First-principles data

formula, method, remark, log10 of the rate constant for desorption in s⁻¹ at 200 °C, log10 of the rate constant for desorption in s⁻¹ at 300 °C, log10 of the rate constant for desorption in s⁻¹ at 400 °C
Ru(CO)4 adsorbed on Al/Ru-terminated RuAl(110), detailed balance with unit sticking on rev-vdW-DF2, this method missed its lab check on binding energies; a bond is so stretched that an adsorbate may be little more than its pieces; a ligand is bound by another atom than usual, -35.9, -26.0, -19.1